With HSE06 on r2SCAN geometries, we obtain for a Zn atom (bonded to 4 O; 2.40 Å from the defect) at an O vacancy (charge +2; the missing O was bonded to 1 In, 1 Ga and 1 Zn; nearest metals In at 2.3 Å, Zn at 2.4 Å, Ga at 2.8 Å, In at 3.1 Å and Ga at 3.4 Å) in amorphous InGaZnO4 of low density (5.24 g/cm³) (remark: such values missed their lab check; a learned potential made the glass) an electric quadrupole interaction constant C_Q(⁶⁷Zn) of 40.9 MHz.